When Pt₃Y₅ [P6₃/mcm] is calculated with r2SCAN, the % change in a per 1% change in cell volume is 0.22 and the percent c-axis strain at 1% volumetric strain is 0.56.